Calculated properties

crystal, symmetry, case, method, result, lab value
Be4Ga2Ge3SiN10, P21, (20-3) surface, r2SCAN, surface energy 1.60 J/m2, -
OsCrO4, P21/c, -, r2SCANh, net magnetic moment 0.00 μB/atom, -
IrInO, P-4m2, -, r2SCAN, volume 13.6 Å³/atom, -
Be3ScP3, P63/mmc, -, r2SCAN, net magnetic moment 0.00 μB/atom, -
TaBi2AgS6, Pmc21, -, r2SCAN+rVV10, density 6.47 g/cm³; cohesive energy 4.07 eV/atom, -
Al2CaF8, C2/m, -, HSE06, theoretical least direct gap 9.36 eV, -
Ni9WTa2, I4/mmm, "(114) surface, no spin", r2SCAN, surface energy 2.79 J/m2, -
Sn4Mn3Li8O15, Cm, -, r2SCAN+U, density 4.91 g/cm³; energy above competing phases 28 meV/atom, -
V2Nb2MgO8, P21212, -, r2SCAN+U, net magnetic moment 0.00 μB/atom, -
IrMgBa2O6, R-3m, -, r2SCAN, volume 13.7 Å³/atom, -
Mn2GeSe4, Pnma, -, r2SCAN+rVV10, density 5.13 g/cm³; cohesive energy 3.77 eV/atom, Mn2GeSe4 (orthorhombic): density 5.062 g/cm³ (X-ray density from lattice parameters)
AlCaC2, P1, -, r2SCAN+rVV10, theoretical band gap 0.12 eV, -